Calculated properties

Q: What does MACE-MPA-0 (machine-learned potential) give for WAs2 (space group P63/mmc)?
A: The lowest q = 0 optical phonon frequency ν_opt (minus sign if imaginary) is 23.17 cm^-1.

Task: estimate the PBE result for ordered Mg₀.₂₅Hg₀.₂₅Zn₀.₅O (space group P3m1) (shear strain of +6.75% between the [0001] and [11̄00] directions).
Answer: lowest q = 0 optical phonon frequency ν_opt (minus sign if imaginary) 34.91 cm^-1

Task: estimate the r2SCAN result for RhMn₃N (space group Pm3̄m) (under 12 GPa pressure).
Answer: lowest q = 0 optical phonon frequency ν_opt (minus sign if imaginary) -174.3 cm^-1

Task: estimate the revPBE result for GaBAsSb (space group R3m).
Answer: lowest q = 0 optical phonon frequency ν_opt (minus sign if imaginary) 31.36 cm^-1

Task: estimate the r2SCAN result for ordered Cd₀.₅Zn₀.₅Se₀.₅Te₀.₅ (space group Pmm2) (-2.4% (100) biaxial strain).
Answer: lowest q = 0 optical phonon frequency ν_opt (minus sign if imaginary) 47.05 cm^-1

Q: What does r2SCAN give for AuCu3-type In₃Y?
A: The lowest q = 0 optical phonon frequency ν_opt (minus sign if imaginary) is 90.58 cm^-1.

Task: estimate the r2SCAN+rVV10 result for alpha-GeS.
Answer: lowest q = 0 optical phonon frequency ν_opt (minus sign if imaginary) 52.89 cm^-1

Q: What does PET-OMAD-S (machine-learned potential) give for C15 Ir₂La?
A: The lowest q = 0 optical phonon frequency ν_opt (minus sign if imaginary) is 52.38 cm^-1.

Task: estimate the PET-MAD-S 1.6+D3(BJ) (machine-learned potential) result for trigonal Se (shear strain of +6.75% between the [11̄00] and [0001] directions) (remark: doubtful: it relaxed to a cell whose proportions differ from the given one's by over 8%).
Answer: lowest q = 0 optical phonon frequency ν_opt (minus sign if imaginary) 93.37 cm^-1

Task: estimate the PBEsol result for ordered Ga₀.₅Al₀.₅N (space group P3m1) (-1.5% (0001) biaxial strain).
Answer: lowest q = 0 optical phonon frequency ν_opt (minus sign if imaginary) 177.3 cm^-1

Q: What does PET-MAD-S 1.6 (machine-learned potential) give for zinc-blende HgSe (space group F-43m) (-2.4% biaxial strain in the (111) plane)?
A: The lowest q = 0 optical phonon frequency ν_opt (minus sign if imaginary) is 115.5 cm^-1.

Task: estimate the PBEsol result for HfN (space group P6₃/mmc) (uniaxial strain ε = +1.2% along [0001]).
Answer: lowest q = 0 optical phonon frequency ν_opt (minus sign if imaginary) 128.0 cm^-1

Task: estimate the CHGNet 0.3.0 (machine-learned potential) result for WTiLiO₅ (space group Amm2).
Answer: lowest q = 0 optical phonon frequency ν_opt (minus sign if imaginary) 46.94 cm^-1

Task: estimate the PBE result for Zr₂TiO₆ (space group Immm) (under 6 GPa pressure).
Answer: lowest q = 0 optical phonon frequency ν_opt (minus sign if imaginary) -193.5 cm^-1

Q: What does PBE give for AlSc₂N₃ (space group P3̄m1)?
A: The lowest q = 0 optical phonon frequency ν_opt (minus sign if imaginary) is 176.9 cm^-1 and the mean clamped-ion dielectric constant is 9.289.

Q: What does r2SCAN give for ordered AlP₀.₅As₀.₅ (space group P3m1)?
A: The lowest q = 0 optical phonon frequency ν_opt (minus sign if imaginary) is 52.65 cm^-1, the mean clamped-ion dielectric constant is 7.759, the mean long-wavelength refractive index is 2.785 and the optical birefringence (extraordinary minus ordinary) is 0.000.

Q: What does PET-OMAD-S (machine-learned potential) give for AlScYN₃ (space group P3m1)?
A: The lowest q = 0 optical phonon frequency ν_opt (minus sign if imaginary) is 142.4 cm^-1.

Task: estimate the SevenNet-0 (machine-learned potential) result for NiAs-type TiS.
Answer: lowest q = 0 optical phonon frequency ν_opt (minus sign if imaginary) 176.2 cm^-1

Q: What does PET-OMAD-S (machine-learned potential) give for TaSi₃C₃Sn (space group P3m1)?
A: The lowest q = 0 optical phonon frequency ν_opt (minus sign if imaginary) is -32.72 cm^-1.

Q: What does PBE give for LaYS3 (space group P3m1)?
A: The lowest q = 0 optical phonon frequency ν_opt (minus sign if imaginary) is 78.19 cm^-1 and the mean clamped-ion dielectric constant is 6.944.

Task: estimate the PET-OMat-S (machine-learned potential) result for Ag5In (space group Pmm2).
Answer: lowest q = 0 optical phonon frequency ν_opt (minus sign if imaginary) 24.43 cm^-1

Q: What does PET-MAD-S 1.6 (machine-learned potential) give for ordered Mg₀.₅Zn₀.₅Se (space group P3m1) (+1.6% biaxial strain in (0001), no Poisson relaxation)?
A: The lowest q = 0 optical phonon frequency ν_opt (minus sign if imaginary) is 59.08 cm^-1.

Experimentally, unstrained KNbO3 (Amm2) has an electronic permittivity of 4.5 (single crystal, at 1060 nm, square of refractive index at 1.06 um) and a refractive index of 2.33 (at 633 nm). Experimentally, unstrained KNbO3 (orthorhombic, Amm2) has a size of the birefringence of 0.1323 (single crystal, at 1064 nm).
Q: What does LDA give for KNbO3 (space group P4mm) (+0.75% biaxial strain in the (001) plane)?
A: The lowest q = 0 optical phonon frequency ν_opt (minus sign if imaginary) is -156.2 cm^-1, the mean clamped-ion dielectric constant is 6.146, the mean long-wavelength refractive index is 2.479 and the optical birefringence (extraordinary minus ordinary) is -0.110.

Task: estimate the MACE-MPA-0 (machine-learned potential) result for Ru₂Ge₃ (space group I4/mmm).
Answer: lowest q = 0 optical phonon frequency ν_opt (minus sign if imaginary) 64.66 cm^-1

Q: What does PBEsol give for ordered Sn₀.₅Si₀.₅O₂ (space group Cmmm) (-0.5% (010) biaxial strain)?
A: The lowest q = 0 optical phonon frequency ν_opt (minus sign if imaginary) is 125.5 cm^-1.

Q: What does PET-OMat-S (machine-learned potential) give for ordered HgS₀.₅Se₀.₅ (space group P3m1)?
A: The lowest q = 0 optical phonon frequency ν_opt (minus sign if imaginary) is 23.81 cm^-1.

Q: What does PET-OMat-S (machine-learned potential) give for Ba2TiSnO6 (space group Fm-3m) (at 6 GPa)?
A: The lowest q = 0 optical phonon frequency ν_opt (minus sign if imaginary) is 126.9 cm^-1.

Task: estimate the SevenNet-0 (machine-learned potential) result for RhHfSi (space group P6̄2m).
Answer: lowest q = 0 optical phonon frequency ν_opt (minus sign if imaginary) 68.30 cm^-1

Q: What does PBEsol give for Al₅CuMoTa (space group P4/mmm)?
A: The lowest q = 0 optical phonon frequency ν_opt (minus sign if imaginary) is 73.93 cm^-1.

Q: What does PBEsol give for 211 MAX phase Nb₂CAl?
A: The lowest q = 0 optical phonon frequency ν_opt (minus sign if imaginary) is 84.56 cm^-1.

Task: estimate the MACE-MPA-0 (machine-learned potential) result for NiRh₄Fe₅ (space group P4/m).
Answer: lowest q = 0 optical phonon frequency ν_opt (minus sign if imaginary) 71.76 cm^-1

Task: estimate the Stillinger-Weber (force field) result for ordered Cd₀.₄Zn₀.₆Se₀.₄Te₀.₆ (space group Cm).
Answer: lowest q = 0 optical phonon frequency ν_opt (minus sign if imaginary) 63.05 cm^-1